With r²SCAN ΔSCF on HSE06 geometries, we obtain for an N atom (bonded to 1 Si at 1.76 Å and 3 Ga at 1.92 to 2.02 Å; 2.0 Å from the defect's centre; 0.9 Å into the GaN from the interface) at a Ga dangling bond (backed by three N) (charge 0; spin moment 1 μB; 0.6 Å into the GaN from the interface) in a stack of SiO2 on GaN(1-100) (remark: atoms' shifts narrowly missed their lab check; one small model of the interface; the mean of any spin-split line) a N 1s CLS vs. the same atom with the defect absent of -0.08 eV.
With rev-vdW-DF2, we obtain for an ordered monolayer of the thiol C4H10S (R-SH → RS* + ½ H2, R = butyl) on clean β-Mo2N(001) (surface density 3.69 molecules per nm², 2 in each cell) (remark: not checked against measurements; r2SCAN+rVV10's magnetism here may be an artefact) a work function Φ of the uncoated substrate of 4.14 eV.
With LAK on r²SCAN geometries, we obtain for an O atom (bonded to 1 Ga and 3 Zn; 2.87 Å from the defect) at interstitial H (charge -1; as a hydroxyl; nearest metals Ga at 2.3 Å, Zn at 2.4 Å, Zn at 2.6 Å, Zn at 2.7 Å and Zn at 3.0 Å) in amorphous Ga-Zn mixed oxide with a molar Ga-to-Zn ratio of 1:2 (remark: such values missed their lab check; a learned potential made the glass; metals trap two of the electrons, and in HSE06 such forms are almost never as stable as charge +1; includes a lasting rearrangement of the glass) a nuclear quadrupole coupling constant C_Q of ¹⁷O of -3.03 MHz.
With RPBE//rev-vdW-DF2, we obtain for (CH3)3CNH2* dissociation to CH3C(CH2)(CH3)NH2* + H* on CO/Ir(111) with 7.8 CO species/nm² (1.03 nm² surface supercell) (remark: the layer rearranges into a higher form than its reference, and a lower one may exist; the reactant is unbound in this method, so this means little) a reaction barrier measured from the adsorbed reactant of 1.52 eV.
Calculations on the gas-phase dissociative ionization e⁻ + MnCpF → MnCp⁺ + F + 2 e⁻ with CCSD(T)//ωB97X-D3(BJ) (remark: not checked against measurements) yield a minimum energy thermochemically required for the reaction at 0 K of 12.28 eV.
With r²SCAN ΔSCF on HSE06 geometries, we obtain for an N atom (bonded to 3 Si at 1.74 to 1.82 Å; 3.5 Å from the defect's centre; 1.9 Å into the amorphous Si4O5N2 from the interface) at a Si dangling bond (backed by three Si, a centre of the Pb family) with P in place of the Si (charge 0; 0.9 Å into the Si from the interface) in a stack of Si(001) with an overlayer of Si4O5N2 (remark: atoms' shifts narrowly missed their lab check; one small model of the interface) a N 1s CLS vs. the same atom with the defect absent of 0.10 eV.
Calculations on the B-Ga pair (B_Ga–Ga_As) in zinc blende gallium monoarsenide (charge -1, spin 1/2, about Cs symmetry, nucleus: B with 1 Ga at 2.12 Å and 3 As at 2.15 Å, part of the defect, 2.12 Å from the atom with the most spin) with HSE06 hybrid DFT yield a ¹¹B quadrupolar coupling constant C_Q of -1.29 MHz, a η_Q of 0.05, a spin density integrated over the atom's Voronoi cell of -0.003 electrons, a s-projected spin magnetization within the atom's PAW sphere of -0.002 electrons and a local p-channel spin population (PAW-sphere projection) of -0.005 electrons.
With r²SCAN+rVV10, we obtain for the etch step (*Ge)2(*GeH)Ge(NH2) + HCl(g) → (*Ge)2GeCl(NH2) + *GeH2 (HCl breaking the Ge-Ge dimer bond) on Ge(100)-(2×1), with one H on each dimer atom (1.28 nm² cell) (remark: this method missed its lab check on barriers; a higher saddle may lie on the way; a proton is already shared or passed in the adsorbed state) an activation barrier relative to the adsorbed reactants of 1.77 eV.
With RPBE at r²SCAN's lattice, we obtain for the Si-Y pair (Si_Al–Y_Al) in wurtzite aluminium nitride (No. 186) (charge +1, C1 symmetry, atom: the defect's Si, with 4 N as neighbours) a highest local vibrational mode (LVM) frequency with only this atom allowed to move of 579 cm-1.
With LAK with a full core hole on r²SCAN geometries, we obtain for an O atom (neighbours Ga at 1.83 Å (which has 4 O), Ga at 1.87 Å (4 O), Ga at 2.04 Å (5 O)) in amorphous Ga-Zn mixed oxide with a molar Ga-to-Zn ratio of 2:1 (non-defective cell, melt-quench realization 1, spectrum broadened by 1 eV, photon energies calibrated using the experimental ZnO peak) (remark: not checked against measurements; a learned potential made the glass) an oxygen K-edge photoabsorption cross section at peak 1 of 2 of 0.88 Mb and an absolute height of the 2nd of 2 peaks in the oxygen K-edge absorption spectrum of 0.98 Mb.
Calculations on a surface O atom (bonded to Si, and to Mo of the adsorbate; accepting an H bond from O; 1.0 Å below the adsorbate-free surface's top heavy atom) beside the adsorbed product of the step O-H* + (O)2MoCl3* → (O)3MoCl2* + HCl (earlier: MoCl5 binds at O-H and loses Cl as HCl, then the grafted group loses Cl as HCl to another O-H) on amorphous SiO2 surface at a coverage of 4.1 OH per nm² (coverage = 0.69/nm2) with r²SCAN+rVV10 (remark: one small patch, and a learned potential made the glass; the surface is metastable, as it has a lower form; the product may have lower forms) yield a length of the O–Si bond of 1.62 Å, a bond length between surface O and adsorbate Mo of 2.07 Å and a H-bond distance as acceptor, measured to the H on the donor O of 2.00 Å.
Calculations on a Ga atom (bonded to 5 O; 3.57 Å from the defect) at an O vacancy (charge +2; the missing O was bonded to 3 In; nearest metals In at 2.3 Å, In at 2.6 Å, Ga at 2.9 Å, In at 3.3 Å and Ga at 3.4 Å) in amorphous In-Ga oxide (In:Ga = 2:1) with r2SCAN meta-GGA (remark: such values missed their lab check; a learned potential made the glass) yield a C_Q(⁷¹Ga) of 14.8 MHz and an asymmetry parameter η of the electric field gradient tensor of 0.41.
Calculations on wurtzite ZnO with Li on 8.33% of the cation sites and compensating vacancies on 4.17% of the O sites (fully relaxed, one Zn44Li4O46 SQS, lowest unconstrained polarization switching pathway found for 48 f.u.) with HSE06 on r²SCAN+rVV10 geometries (remark: not checked against measurements) yield an energy barrier for polarization reversal of 40.5 meV per formula unit.
With HISS + transition-state theory with a kT/h prefactor, we obtain for an undercoordinated Si atom with three O neighbours near the interface in model 2 of SiO2 on Si(001) (2.6 Å into the amorphous SiO2 from interface 1, total charge 0, reaction: Si-H + H2S → Si-SH + H2) (remark: one path at one site in one model; more than one step, with one saddle converged; not checked against measurements) a common logarithm of the forward rate coefficient in s⁻¹, with zero-point correction, at 125 °C of -19.1, a common logarithm of the forward rate coefficient in s⁻¹, with zero-point correction, at 400 °C of -5.8, a log10(k_rev/s⁻¹) with zero-point energy correction at 125 °C of -18.3 and a log10(k_rev/s⁻¹) with zero-point energy correction at 400 °C of -5.3.
Calculations on a Ga atom (bonded to 5 O; to 4 O without the defect; 2.37 Å from the defect) at interstitial H (charge -1; as a hydroxyl; nearest metals Ga at 2.4 Å, Ga at 2.7 Å, In at 2.7 Å, Ga at 2.8 Å and In at 3.2 Å) in amorphous In-Ga oxide (In:Ga = 1:5) with HSE06 on r²SCAN geometries (remark: such values missed their lab check; a learned potential made the glass; it may ionize in a larger cell; metals trap two of the electrons, and in HSE06 such forms are almost never as stable as charge +1; the sign means little, as η is near 1) yield a C_Q(⁷¹Ga) of 17.2 MHz.
Calculations on the Ga-N pair (Ga_Hf–N_O) in hafnium zirconate (HfZrO4) (No. 7) (polar orthorhombic phase, Hf and Zr in alternate (001) planes, charge -1, spin 1/2, on the O site with 2 Hf and 1 Zr at a mean 2.11 Å, about C1 symmetry, nucleus: O with 1 Hf at 2.03 Å and 2 Zr at 2.03 to 2.13 Å, 2.91 Å from the atom with the most spin) with HSE06 hybrid DFT (remark: this charge is never the stable one) yield a local p-channel spin population (PAW-sphere projection) of 0.012 electrons.
With LAK on r²SCAN geometries, we obtain for an O atom (neighbours Ga at 1.86 Å (which has 5 O), In at 2.19 Å (6 O), In at 2.23 Å (4 O), In at 2.24 Å (6 O); 3.26 Å from the defect) at an O vacancy holding one H (charge -1; as H on metal; the missing O was bonded to 4 In; nearest metals In at 2.0 Å, In at 2.3 Å, In at 2.3 Å, In at 2.3 Å and In at 3.6 Å) in amorphous In-Ga mixed oxide with a molar In-to-Ga ratio of 3:1 (remark: such values missed their lab check; a learned potential made the glass; it may ionize in a larger cell; metals trap two of the electrons, and in HSE06 such forms are almost never as stable as charge +1; the sign means little, as η is near 1) a nuclear quadrupole coupling constant C_Q of ¹⁷O of 2.52 MHz and an asymmetry parameter η of the electric field gradient tensor of 0.98.
With r²SCAN ΔSCF on r²SCAN+rVV10 geometries, we obtain for an I atom (in I2Si; bonded to Si, and to Co of the surface) of reacted SiI4 (split into I2Si (on Co and Si) and 2 × I (on Co and Si)) on clean CoSi2(111) surface with Si–Co–Si trilayer termination (coverage = 0.91/nm2) (remark: not checked against measurements; other products may be lower) a ΔBE(I 3d5/2) vs. I bonded to Si in SiI4(g) (adsorbate-free surface work function Φ added) of -1.20 eV, an I 3d5/2 BE shift, initial-state part (adsorbate-free surface WF added, reference: I bonded to Si in gas-phase SiI4) of 1.55 eV and an I 3d5/2 BE shift due to final-state effects, referenced to I bound to Si in SiI4 vapor (WF of the adsorbate-free surface added to the BE) of -2.75 eV.
With harmonic transition-state theory on r²SCAN+rVV10//rev-vdW-DF2, we obtain for SiBr2CH3* dissociation to SiBrCH3* and Br* on C54-phase TiSi2(131) with mixed Si/Ti termination (indexed with a < b < c) (remark: the same calculation in rev-vdW-DF2 missed its lab check on barriers) a 200 °C forward rate constant, log10(k/s⁻¹) of 12.2, a 300 °C forward rate constant, log10(k/s⁻¹) of 12.3, a 400 °C forward rate constant, log10(k/s⁻¹) of 12.3 and a log10(k_rev/s⁻¹) at 300 °C, per site at unit coverages of 8.6.
Calculations on an O atom (bonded to 1 In, 1 Ga and 2 Zn; 3.24 Å from the defect) at an O vacancy (charge +2; the missing O was bonded to 1 In and 3 Zn; nearest metals Zn at 1.8 Å, Zn at 2.0 Å, Zn at 2.2 Å, In at 2.4 Å and Ga at 3.5 Å) in amorphous In-Ga-Zn oxide (In:Ga:Zn = 1:1:4) with LAK on r²SCAN geometries (remark: such values missed their lab check; a learned potential made the glass) yield a nuclear quadrupole coupling constant C_Q of ¹⁷O of 2.33 MHz.
Calculations on an H atom (neighbours In at 1.84 Å (which has 5 O), Zn at 2.12 Å (4 O), In at 2.30 Å (4 O); nearest O at 2.45 and 2.53 Å) at an O vacancy with one H 2.1 Å away (charge -1; as H on metal; the missing O was bonded to 3 In and 1 Zn; the metals nearest to the vacant site are Zn at 1.7 Å, In at 1.7 Å, In at 2.1 Å, In at 2.6 Å and Zn at 3.6 Å) in amorphous mixed oxide of indium, gallium and zinc in the atomic proportions 2:1:2 with LAK on r²SCAN geometries (remark: such values missed their lab check, which had only other elements; a learned potential made the glass; it may ionize in a larger cell; metals trap two of the electrons, and in HSE06 such forms are almost never as stable as charge +1) yield a ²H NMR quadrupolar coupling parameter C_Q of 0.041 MHz and an asymmetry parameter η of the electric field gradient tensor of 0.56.
Calculations on the reaction AlH* → Al* + H* on Al/Ru-terminated RuAl(110) with optB88-vdW//rev-vdW-DF2 (remark: the same calculation in rev-vdW-DF2 missed its lab check) yield a reaction barrier measured from the adsorbed reactant of 0.03 eV.
Calculations on subsurface interstitial H under the Sc-terminated ScSi(010) surface (axes c < a < b, the most weakly bound atom of an adsorbed layer of 10.3 H atoms/nm² (6 per cell), with the others left on the surface, most stable site 2.15 to 4.3 Å deep) with BEEF-vdW on rescaled rev-vdW-DF2 geometries (remark: the same calculation in rev-vdW-DF2 missed its lab check on pure metals) yield an energy difference ΔE with respect to H at the surface adsorption site of -0.07 eV.
With PBEsol on HSE06 geometries, we obtain for the Ga-Nb pair (Ga_Zr–Nb_Zr) in monoclinic zirconium(IV) oxide (charge +1, spin 1/2, about C1 symmetry, nucleus: O with 3 Zr at 2.04 to 2.20 Å, 2.73 Å from the atom with the most spin) (remark: a lower, rearranged state exists; the sign means little, as η is near 1) an oxygen-17 quadrupole coupling constant (QCC) of 1.17 MHz.